First-principles data

CrAu2O2 (P-3m1), with the lattice vectors of Ag2CrO2 by DFT-HSE06 -> spin polarization P close to the Fermi level 74.95 %, largest on-site spin moment 2.594 μ_B